With HSE06 + spin-orbit coupling, we obtain for positive charge carriers (holes) in MgCrO4 (Cmcm, #63) a thermopower at 300 K for a doping level of 1e+18 cm⁻³ of 622 uV/K, a thermopower at 300 K for a doping level of 1e+19 cm⁻³ of 424 uV/K, a thermopower at 300 K for a doping level of 1e+20 cm⁻³ of 234 uV/K and a thermopower at 300 K for a doping level of 1e+21 cm⁻³ of 97 uV/K. With r²SCAN + spin-orbit coupling, we obtain for positive charge carriers (holes) in BaCaCr2O8 (P-3m1, #164) a thermopower at 300 K for a doping level of 1e+18 cm⁻³ of 668 uV/K, a thermopower at 300 K for a doping level of 1e+19 cm⁻³ of 470 uV/K, a thermopower at 300 K for a doping level of 1e+20 cm⁻³ of 274 uV/K and a thermopower at 300 K for a doping level of 1e+21 cm⁻³ of 99 uV/K. With r²SCAN + spin-orbit coupling, we obtain for conduction-band electrons in BiTeCl (P63mc, #186) (remark: The undoped crystal's own electrons and holes change the coefficient by 10 μV/K or more up to 10¹⁸ per cm³ at 900 K, and the second set's often at heavier doping and lower temperature too. Those values hang on the gap, and on giving electrons and holes the same relaxation time. r2SCAN usually makes a gap too narrow. HSE06 gives these bands a gap of 0.78 eV) a thermopower at 300 K for a doping level of 1e+18 cm⁻³ of -334 uV/K, a thermopower at 300 K for a doping level of 1e+19 cm⁻³ of -152 uV/K and a thermopower at 300 K for a doping level of 1e+20 cm⁻³ of -51 uV/K. Calculations on electrons in Ti2FeNiSb2 (R3m) with r²SCAN + spin-orbit coupling (remark: The undoped crystal's own electrons and holes change the coefficient by 10 μV/K or more up to 10¹⁹ per cm³ at 900 K, and the second set's often at heavier doping and lower temperature too. Those values hang on the gap, and on giving electrons and holes the same relaxation time. HSE06 gives these bands a gap of 1.50 eV) yield a thermopower at 300 K for a doping level of 1e+18 cm⁻³ of -751 uV/K, a thermopower at 300 K for a doping level of 1e+19 cm⁻³ of -553 uV/K, a thermopower at 300 K for a doping level of 1e+20 cm⁻³ of -357 uV/K and a thermopower at 300 K for a doping level of 1e+21 cm⁻³ of -176 uV/K. With HSE06 + spin-orbit coupling, we obtain for positive charge carriers (holes) in Na2UTeO7 (Ama2, #40) (remark: The holes are so heavy that they may hop rather than move in bands, which the calculation assumes) a thermopower at 300 K for a doping level of 1e+18 cm⁻³ of 745 uV/K, a thermopower at 300 K for a doping level of 1e+19 cm⁻³ of 546 uV/K, a thermopower at 300 K for a doping level of 1e+20 cm⁻³ of 349 uV/K and a thermopower at 300 K for a doping level of 1e+21 cm⁻³ of 155 uV/K. With r²SCAN + spin-orbit coupling, we obtain for positive charge carriers (holes) in MgCd4S5 (R3m, #160) a thermopower at 300 K for a doping level of 1e+18 cm⁻³ of 567 uV/K, a thermopower at 300 K for a doping level of 1e+19 cm⁻³ of 369 uV/K, a thermopower at 300 K for a doping level of 1e+20 cm⁻³ of 178 uV/K and a thermopower at 300 K for a doping level of 1e+21 cm⁻³ of 60 uV/K. Calculations on positive charge carriers (holes) in Sr3SnSe4 (P4/mmm, #123) with r²SCAN + spin-orbit coupling (remark: The undoped crystal's own electrons and holes change the coefficient by 10 μV/K or more up to 10¹⁸ per cm³ at 900 K, and the second set's often at heavier doping and lower temperature too. Those values hang on the gap, and on giving electrons and holes the same relaxation time. r2SCAN usually makes a gap too narrow. HSE06 gives these bands a gap of 0.96 eV) yield a thermopower at 300 K for a doping level of 1e+18 cm⁻³ of 410 uV/K, a thermopower at 300 K for a doping level of 1e+19 cm⁻³ of 214 uV/K and a thermopower at 300 K for a doping level of 1e+20 cm⁻³ of 49 uV/K. Calculations on conduction-band electrons in K2B12H12 (Fm-3, #202) with HSE06 + spin-orbit coupling yield a thermopower at 300 K for a doping level of 1e+18 cm⁻³ of -424 uV/K, a thermopower at 300 K for a doping level of 1e+19 cm⁻³ of -232 uV/K and a thermopower at 300 K for a doping level of 1e+20 cm⁻³ of -79 uV/K. With HSE06 + spin-orbit coupling, we obtain for positive charge carriers (holes) in Ag3Cu3P2S8 (P1, #1) a thermopower at 300 K for a doping level of 1e+18 cm⁻³ of 468 uV/K, a thermopower at 300 K for a doping level of 1e+19 cm⁻³ of 274 uV/K, a thermopower at 300 K for a doping level of 1e+20 cm⁻³ of 111 uV/K and a thermopower at 300 K for a doping level of 1e+21 cm⁻³ of 57 uV/K. Calculations on conduction-band electrons in SrMg5Sb4 (P-3m1, #164) with HSE06 + spin-orbit coupling yield a thermopower at 300 K for a doping level of 1e+18 cm⁻³ of -514 uV/K, a thermopower at 300 K for a doping level of 1e+19 cm⁻³ of -317 uV/K, a thermopower at 300 K for a doping level of 1e+20 cm⁻³ of -132 uV/K and a thermopower at 300 K for a doping level of 1e+21 cm⁻³ of -17 uV/K. With HSE06 + spin-orbit coupling, we obtain for positive charge carriers (holes) in Y4Zr3O12 (P-1, #2) a thermopower at 300 K for a doping level of 1e+18 cm⁻³ of 724 uV/K, a thermopower at 300 K for a doping level of 1e+19 cm⁻³ of 526 uV/K, a thermopower at 300 K for a doping level of 1e+20 cm⁻³ of 331 uV/K and a thermopower at 300 K for a doping level of 1e+21 cm⁻³ of 150 uV/K. With r²SCAN + spin-orbit coupling, we obtain for holes in WMo2S6 (P3m1) (remark: The undoped crystal's own electrons and holes change the coefficient by 10 μV/K or more up to 10¹⁸ per cm³ at 900 K, and the second set's often at heavier doping and lower temperature too. Those values hang on the gap, and on giving electrons and holes the same relaxation time. r2SCAN usually makes a gap too narrow. HSE06 gives these bands a gap of 1.45 eV) a thermopower at 300 K for a doping level of 1e+18 cm⁻³ of 460 uV/K, a thermopower at 300 K for a doping level of 1e+19 cm⁻³ of 265 uV/K, a thermopower at 300 K for a doping level of 1e+20 cm⁻³ of 94 uV/K and a thermopower at 300 K for a doping level of 1e+21 cm⁻³ of 28 uV/K.